Computed values

At the r2SCAN+U level, CoFeTa4O12 (Cmmm) shows a nearest-neighbour Ta–O distance of 1.97 Å, a nearest-neighbour Fe–O distance of 2.09 Å and a nearest-neighbour Co–O distance of 2.10 Å.
According to r2SCAN+rVV10, Cs1 Na1 Se1 (No. 129) has a nearest-neighbour Na–Se distance of 2.93 Å and a nearest-neighbour Cs–Se distance of 3.66 Å.
According to r²SCAN, Zn3Al2S6 (R3) has a nearest-neighbour Zn–S distance of 2.25 Å and a nearest-neighbour Al–S distance of 2.26 Å.
At the r²SCAN level, B6 Br1 K3 O10 (No. 160) shows a nearest-neighbour B–O distance of 1.36 Å, a nearest-neighbour K–O distance of 2.79 Å and a nearest-neighbour K–Br distance of 3.31 Å.
At the r2SCAN+U level, La4 O30 Si4 Ti9 (No. 12) shows a nearest-neighbour Si–O distance of 1.59 Å, a nearest-neighbour Ti–O distance of 1.84 Å and a nearest-neighbour La–O distance of 2.48 Å.
According to r2SCAN+U, usovite-type Ba₂CaCuCr₂F₁₄ has a nearest-neighbour Cu–F distance of 1.87 Å, a nearest-neighbour Cr–F distance of 1.89 Å, a nearest-neighbour Ca–F distance of 2.26 Å and a nearest-neighbour Ba–F distance of 2.66 Å.
At the r²SCAN level, Ba3 Mo1 O9 Sc2 (No. 164) shows a nearest-neighbour Mo–O distance of 1.93 Å, a nearest-neighbour Sc–O distance of 2.02 Å and a nearest-neighbour Ba–O distance of 2.87 Å.
According to r²SCAN, CdGeN2 (Pna21) has a nearest-neighbour Ge–N distance of 1.85 Å and a nearest-neighbour Cd–N distance of 2.25 Å.
At the r2SCAN+rVV10 level, elpasolite Cs₂NaSmCl₆ shows a nearest-neighbour Sm–Cl distance of 2.67 Å, a nearest-neighbour Na–Cl distance of 2.70 Å and a nearest-neighbour Cs–Cl distance of 3.80 Å.
According to r²SCAN, N3 Sr2 Ta1 (No. 15) has a nearest-neighbour Ta–N distance of 1.90 Å and a nearest-neighbour Sr–N distance of 2.59 Å.
According to r²SCAN, BaMgAsF (P4/nmm) has a nearest-neighbour Ba–F distance of 2.65 Å and a nearest-neighbour Mg–As distance of 2.68 Å.
At the r²SCAN level, In2GeS4 (Pnma) shows a nearest-neighbour Ge–S distance of 2.47 Å and a nearest-neighbour In–S distance of 2.47 Å.
At the r²SCAN level, rubidium diuranate (Rb₂U₂O₇) (No. 14) shows a nearest-neighbour U–O distance of 1.86 Å and a nearest-neighbour Rb–O distance of 2.79 Å.
According to r²SCAN, Cu2 P2 Zr1 (No. 164) has a nearest-neighbour Cu–P distance of 2.29 Å and a nearest-neighbour Zr–P distance of 2.69 Å.
At the r²SCAN level, Na2 O6 Si2 Zn1 (No. 43) shows a nearest-neighbour Si–O distance of 1.60 Å, a nearest-neighbour Zn–O distance of 1.93 Å and a nearest-neighbour Na–O distance of 2.26 Å.
At the r2SCAN+rVV10 level, β-zirconium nitride chloride shows a nearest-neighbour Zr–N distance of 2.13 Å and a nearest-neighbour Zr–Cl distance of 2.75 Å.
According to r2SCAN+rVV10, Nb1 S4 Tl3 (No. 217) has a nearest-neighbour Nb–S distance of 2.28 Å and a nearest-neighbour Tl–S distance of 3.12 Å.
According to r²SCAN, calcium metavanadate (CaV₂O₆) (No. 15) has a nearest-neighbour V–O distance of 1.64 Å and a nearest-neighbour Ca–O distance of 2.29 Å.
At the r2SCAN+U+rVV10 level, Co1 H10 O16 P4 (No. 2) shows a nearest-neighbour H–O distance of 0.98 Å, a nearest-neighbour P–O distance of 1.51 Å and a nearest-neighbour Co–O distance of 2.07 Å.
At the r²SCAN level, B1 Se3 Tl1 (No. 9) shows a nearest-neighbour B–Se distance of 2.05 Å and a nearest-neighbour Tl–Se distance of 3.30 Å.
According to r²SCAN, Zn4O3S (I-42m) has a nearest-neighbour Zn–O distance of 1.98 Å and a nearest-neighbour Zn–S distance of 2.27 Å.
According to r2SCAN+rVV10, Ag1 Cl3 Cs2 (No. 62) has a nearest-neighbour Ag–Cl distance of 2.57 Å and a nearest-neighbour Cs–Cl distance of 3.44 Å.
According to r2SCAN+rVV10, In1 Sn1 Te1 (No. 166) has a d_NN(Sn–Sn) of 2.77 Å, a nearest-neighbour In–Sn distance of 2.79 Å and a nearest-neighbour In–Te distance of 2.88 Å.
According to r²SCAN, lithium aluminum molybdate (LiAlMo₂O₈) (No. 2) has a nearest-neighbour Mo–O distance of 1.71 Å, a nearest-neighbour Al–O distance of 1.86 Å and a nearest-neighbour Li–O distance of 1.95 Å.